{"compound": "Al2CuRh", "space_group": "Fm-3m, No. 225", "method": "r²SCAN+SOC", "electronic density of states near the Fermi level (within about 0.4 eV) [states/eV per atom]": 0.356}
{"compound": "Sn2Cd2PSb3", "space_group": "C2, No. 5", "method": "r²SCAN0", "remark": "doubtful", "calculated largest gap near EF [eV]": 1.028, "calculated energy gap between occupied and unoccupied states [eV]": 1.028}
{"compound": "LaCu2SbO2SSe", "space_group": "Imm2, No. 44", "method": "HSE06", "mean nearest-neighbour (NN) distance of lanthanum for a coordination number of 4 [Å]": 2.487}
{"compound": "NiEr2BaO5", "space_group": "Immm, No. 71", "method": "HISS", "magnetization M [μ_B/atom]": 0.9}